Compound; Symmetry; Case; Functional; Result
tetragonal Na2TlPS4; I-42m, no. 121; -; hybrid DFT (HSE06); E_form -0.80 eV per atom
monoclinic Ag2ZnSiSSe3; Cm, no. 8; (001) plane strained biaxially by +1.2%; hybrid DFT (HSE06); calculated Eg^dir 1.888 eV